{"compound": "YLuGe2", "space_group": "Pmma", "system": "1 + 1 superlattice", "method": "N12", "enthalpy of formation [eV atom⁻¹]": -0.9}
{"compound": "Ta2WFe", "space_group": "P4/mmm", "method": "TM", "remark": "doubtful: it includes the strain energy of another functional's geometry", "enthalpy of formation [eV atom⁻¹]": -0.1}
{"compound": "ZrTiSe2S2", "space_group": "Cm", "system": "1:1 superlattice", "method": "rVV10", "enthalpy of formation [eV atom⁻¹]": -1.4}
{"compound": "AlY3C", "space_group": "Pm-3m", "method": "r²SCAN+D3(BJ)-ATM", "enthalpy of formation [eV atom⁻¹]": -0.6}
{"compound": "Y2AuZn", "space_group": "Pmma", "method": "MACE-MPA-0 (machine-learned potential)", "enthalpy of formation [eV atom⁻¹]": -0.6}
{"compound": "MgIr2Sn2", "space_group": "Pmmn", "method": "hybrid DFT (HSE06)", "remark": "doubtful: it includes the strain energy of another functional's geometry", "enthalpy of formation [eV atom⁻¹]": -0.5}
{"compound": "AlInB4", "space_group": "Pmmm", "system": "1 + 1 superlattice", "method": "RPA@r²SCAN", "remark": "doubtful: it includes the strain energy of another functional's geometry", "enthalpy of formation [eV atom⁻¹]": 0.3}
{"compound": "SrCaMgH6", "space_group": "P-3m1", "system": "2:2 superlattice", "method": "DFT-LDA", "enthalpy of formation [eV atom⁻¹]": -0.6}
{"compound": "cubic perovskite CaNbO3", "method": "DFT (PBEsol)", "enthalpy of formation [eV atom⁻¹]": -2.8}
{"compound": "MgAgHf2Zr2Pd2", "space_group": "P4mm", "system": "1 + 1 superlattice", "method": "DFT (PBEsol)", "enthalpy of formation [eV atom⁻¹]": -0.4}
{"compound": "TiCrMn", "space_group": "I4mm", "method": "DFT (r2SCAN)", "enthalpy of formation [eV atom⁻¹]": 0.1}
{"compound": "Cr4CoNiB4", "space_group": "Pmmm", "system": "1:1 superlattice", "method": "r²SCAN-L", "remark": "doubtful: it includes the strain energy of another functional's geometry", "enthalpy of formation [eV atom⁻¹]": -0.3}